1. diamond cubic Si, Ni_Si, overall spin moment 1 μB when the defect charge is -1, 2 μB when it is -2: HSE06 + one-dimensional multiphonon theory (remark: the spin is unsure; the carrier changes its orbital on the way; such values missed their lab check badly, and real capture can be far faster) direct multiphonon electron capture cross-section at 300 K, charge state -1 2.8e-17 cm², direct multiphonon electron capture cross-section at 150 K, charge state -1 1.5e-17 cm², direct multiphonon electron capture cross-section at 450 K, charge state -1 3.5e-17 cm², nonradiative electron capture coefficient at 300 K, direct multiphonon emission, for a center initially in charge state -1 5.9e-10 cm³/s, apparent activation energy for thermally activated electron capture, from σ_n(T) near 300 K, capture at charge -1 0.02 eV
2. wurtzite GaN, (Va_N + Ca_Ga) complex, overall spin moment 1 μB when the defect charge is +1, 0 μB when it is 0: DD-r2SCAN + one-dimensional multiphonon theory with HSE06 coupling (remark: from an extrapolated curve; such values missed their lab check badly, and real capture can be far faster) hole capture cross section by direct multiphonon emission at 300 K for the defect in charge state 0 4.1e-15 cm²
3. HfZrO4 (space group #7), W_Hf, overall spin moment 3 μB when the defect charge is -1, 2 μB when it is -2: r2SCAN + one-dimensional multiphonon theory with HSE06 coupling (remark: one charge is never the lowest (negative U); from an extrapolated curve; such values missed their lab check badly, and real capture can be far faster) direct multiphonon electron capture cross-section at 300 K, charge state -1 2e-18 cm²
4. alpha-Al2O3, Va_O, overall spin moment 1 μB when the defect charge is -1, 0 μB when it is -2: DD-r2SCAN + one-dimensional multiphonon theory with HSE06 coupling (remark: one charge is never the lowest (negative U); a lower electronic state was found; such values missed their lab check badly, and real capture can be far faster) direct multiphonon electron capture cross-section at 300 K, charge state -1 6.1e-19 cm²